Calculated properties

Calculations on the C–Sr complex (CO–SrZr) in baddeleyite (zirconia) (charge -1, spin 1/2, on the O site with 3 Zr at a mean 2.09 Å, about C1 symmetry, nucleus: Zr with 7 O at 2.05 to 2.27 Å, 3.13 Å from the atom with the most spin) with HSE06 (remark: the isotropic part is numerically unsure by about 3 MHz; the isotropic part lacks core polarization) yield a ⁹¹Zr Fermi contact term A_iso of -15.1 MHz.
Calculations on the Ga–Ti complex (GaHf–TiHf) in HZO (#7) (polar orthorhombic phase, Hf and Zr in alternate (001) planes, charge 0, spin 1/2, about C1 symmetry, nucleus: Zr with 7 O at 2.03 to 2.29 Å, 3.53 Å from the atom with the most spin) with HSE06 (remark: hardly checked against measurements for such a metal; a lower, rearranged state exists; the isotropic part is numerically unsure by about 3 MHz; the isotropic part lacks core polarization) yield a ⁹¹Zr Fermi contact term A_iso of 5.04 MHz.